DFT results

Ta4MoSi3C8 (P3m1), neutral C vacancy (site 1 of 8), 48 atoms per supercell by PBEsol -> electronic density of states near the Fermi level (within about 0.4 eV) 0.470 states/eV per atom
Cs2SrMnBr6 (P-3m1), (10-10) surface, 20.0 Å film by r2SCAN -> maximum local spin moment 4.620 μ_B
barium magnesium tetrafluoride (010) surface (Cmcm), 14.4 Å slab by HSE06 -> avg. NN distance r_NN 2.076 Å, distance between the top and bottom atomic planes of the slab 12.47 Å, shortest interatomic distance 1.922 Å
Ba2LaNbO6 (C2/m), Ga replacing Nb, substituted fraction x = 1/4 by r2SCAN+rVV10 (remark: doubtful: it includes the strain energy of another functional's geometry) -> substitutional energy 8.3 eV
HfCoSi3 (100) surface (Cmmm), 7.6 Å slab by SevenNet-l3i5 (machine-learned potential) -> γ_surf 1.6 J/m^2
RbKCdO2 (100) surface (I4mm), 8.0 Å slab by r2SCAN -> γ_surf 0.4 J/m^2
MgIn2Po4 (I-42m) by PBEsol -> G_VRH 11.45 GPa, Young's modulus E in the Hill approximation 30.12 GPa, elastic modulus C11 39.28 GPa, elastic modulus C12 26.45 GPa, elastic modulus C13 21.41 GPa, elastic modulus C33 31.88 GPa
Hf5Ga2Sb (Fmmm), Sn replacing Sb, substituted fraction x = 1/4 by r2SCAN -> substitutional energy 0.6 eV
V2AuS4 (Imm2), (110) surface, 6.1 Å film by r2SCAN -> electronic density of states near the Fermi level (within about 0.2 eV) 0.278 states/eV per atom
CdZn2Te3 (Imm2), (010) surface, 6.6 Å film by vdW-DF2 -> computed lowest direct band-gap energy E_dir 1.360 eV
ordered Mg0.5Hg0.5Se (100) surface (Pna21), 14.8 Å slab by PET-MAD-S 1.6+D3(BJ) (machine-learned potential) -> γ_surf 0.4 J/m^2
NaCu2H2Se2O10 (C2/m) by PBEsol -> maximum local spin moment 0.272 μ_B
HfPd6In (P4/mmm), neutral Pd antisite on the Hf site, 32 atoms per supercell, pure elements as reference by r2SCAN -> defect formation enthalpy ΔH_f 4.1 eV
Hf4C3O (Cmmm), neutral C vacancy (site 1 of 2), 32 atoms per supercell by r2SCAN -> electronic density of states near the Fermi level (within about 0.4 eV) 0.262 states/eV per atom
MgSn2 (110) surface (C2/m), 12.3 Å slab by LDA -> vacuum work function 3.9 eV
SrCa2PdAl3Ge2 (Amm2) by PBEsol -> ΔH_f -0.6 eV/atom